DFT results

Compound  Symmetry  System  Method  T_N^MFA (disordered-spin method) [K]
Mn4FeAl5  P4/mmm  transition: Néel  r2SCAN disordered spins  1019